Crystal & Symmetry & System & observed & Functional & Remark & Result \\
\hline
KMoO3F & P-6m2 & - & - & HSE & - & net magnetic moment μ 0.0 μ_B/atom \\
BaGeP₂S₆ & P2₁ & - & - & r²SCAN+rVV10 & without LO-TO splitting & maximum zone-center phonon frequency (no LO-TO splitting) 614 cm^-1 \\
Li4SrN2 & I41/amd & - & - & r²SCAN+rVV10 & - & highest zone-centre vibrational wavenumber excluding the longitudinal-optical (LO) shift 731 cm^-1; frequency ω of the phonon with the highest infrared intensity 346 cm^-1; fraction of the total IR intensity in the strongest line 23 %; IIR of the most intense line 1000 km/mol per formula unit; volume-normalized sum of all IR mode intensities 44.77 km/mol per Å³ \\
Cs2InAlCl6 & Fm-3m & - & - & r²SCAN+rVV10 & - & mean atomic volume 30 A^3/atom \\
RuOsAu₃Al₃ & P4mm & - & - & r²SCAN & - & electrical resistivity at 300 K 10 μΩ cm \\
LuScW₂N₆ & R3 & - & - & r²SCAN+rVV10 & - & lowest optical phonon frequency ω_opt(Γ) 122 cm^-1; highest optical phonon frequency for q → 0 including the nonanalytic term 973 cm^-1 \\
Ba₂NI & P3̄m1 & - & - & r²SCAN+rVV10 & - & net magnetic moment μ 0.0 μ_B/atom \\
LiCaFeAs₂ & Cmc2₁ & - & - & r²SCAN & - & mean atomic volume 20 A^3/atom \\
K2CaMgF6 & Fm-3m & - & - & r²SCAN & - & net magnetic moment μ 0.0 μ_B/atom \\
sodium bromite (NaBrO₂) & C2/c & - & - & r²SCAN & - & theoretical energy band gap 2.0 eV \\
CaYPdH₅ & I4mm & - & - & r²SCAN & - & ρ 4.64 g/cm³; decomposition energy ΔEd (compound minus competing phases) 50 meV atom⁻¹; atomization energy per atom 3.37 eV atom⁻¹; DOS(EF) 0.11 per eV per atom \\
SrCaIBr₃ & P2₁ & - & - & r²SCAN+rVV10 & - & mean atomic volume 33 A^3/atom \\
half-Heusler TiRuSb & - & - & - & r²SCAN & - & ρ 7.82 g/cm³; decomposition energy ΔEd (compound minus competing phases) 92 meV atom⁻¹; atomization energy per atom 5.04 eV atom⁻¹; DOS(EF) 1.00 per eV per atom \\
Hf₂CP & P6₃/mmc & - & - & GGA-PBEsol & - & mean atomic volume 15 A^3/atom \\
LiSb3O8 & P21/c & - & - & r²SCAN & - & r2SCAN high-frequency relative permittivity 3.97 \\
ordered K₀.₅Na₀.₅ & P6₃/mmc & - & - & linear response in PBEsol & - & λe-ph 0.22 \\
BaPb₄S₅ & I4/m & - & - & r²SCAN & - & r2SCAN high-frequency relative permittivity 10.72 \\
Cu₂ZrBr₆ & P3̄ & - & - & r²SCAN+rVV10 & - & mean atomic volume 27 A^3/atom \\
KGe₂H & P3m1 & - & - & r²SCAN & - & net magnetic moment μ 0.0 μ_B/atom \\
ordered LiIn₀.₅Ga₀.₅ & F4̄3m & - & - & GGA-PBE & - & mean atomic volume 18 A^3/atom \\
PbTaF₇ & P2₁/m & - & - & HSE & without LO-TO splitting & maximum zone-center phonon frequency (no LO-TO splitting) 661 cm^-1 \\
monoclinic zinc diarsenide & - & - & hole mass = 2.45 m_e (monoclinic) & r²SCAN+rVV10 & - & maximum eigenvalue of the hole effective-mass tensor 6.85 m₀; splitting between the top two valence bands at the VBM 0.47 eV; smallest splitting between the lowest and next conduction bands near the conduction band minimum 0.38 eV; minimum splitting between the top two valence bands near the VBM 0.00 eV; abs(Ec↑ − Ec↓) 0.00 eV; magnitude of the exchange splitting of the valence band edge 0.00 eV \\
strontium hexafluoroplumbate(IV) (SrPbF₆) & R3̄ & - & - & HSE & - & theoretical energy band gap 5.1 eV \\
CrSI & P42/mmc & double counting: following, kelvin: 600 & - & PBEsol+DMFT at 600 K & - & magnetic-ion share of the DMFT DOS at the gap edge where that share is smaller (0 if gapless or if a wide band sets the gap) 41 % \\